formula & space group & system & theory & remark & theoretical band gap [eV] & experimental value \\
\hline
W3SeS & Cmcm & - & HISS & - & 0.0 & - \\
ZnCdO2 & Pna21 & (100) face, thickness t = 11.8 Å & hybrid DFT (HSE06) & - & 1.8 & - \\
Y2TeSe & P63/mmc & - & hybrid DFT (HSE06) & - & 0.0 & - \\
Ga2MnWO8 & Cmmm & - & hybrid DFT (HSE06) & - & 1.9 & - \\
antiperovskite Cu4N & - & - & hybrid DFT (HSE06) & - & 0.0 & - \\
CrUO4 & P21/c & (001) face, thickness t = 8.0 Å & hybrid DFT (HSE06) & doubtful & 3.0 & - \\
Hf2ScSi2 & P4/mbm & (100) face, thickness t = 3.5 Å & HSE03+SOC & - & 0.0 & - \\
HfNiAs2 & P4/nmm & (100) face, thickness t = 7.6 Å & DFT (LDA) & - & 0.0 & - \\
SrPdP & I41md & (100) surface, 6.3 Å film & r2SCAN+SOC & - & 0.0 & - \\
NiPt2PdGe2 & P3m1 & - & HISS & - & 0.0 & - \\
SrS2O6 & R3 & sheet, 1 layer & PBEsol+D3(BJ) & - & 5.9 & - \\
Co2Nb & P63/mmc & (10-10) face, thickness t = 4.1 Å & hybrid DFT (HSE06) & - & 0.0 & bulk Co2Nb (MgCu2 type, Fd-3m): band gap 0 eV (a metal, no gap) \\
Zr3Fe & P4/mmm & (110) surface, 4.5 Å film & hybrid DFT (HSE06) & - & 0.0 & - \\
In2ScSe4 & R-3m & 2D form, 1L & BEEF-vdW & - & 0.0 & - \\
MnRuCoSn & F-43m & (110) surface, 8.6 Å film & N12 & - & 0.0 & - \\
GaAg2PdF6 & P-1 & (110) face, thickness t = 6.5 Å & hybrid DFT (HSE06) & - & 0.0 & - \\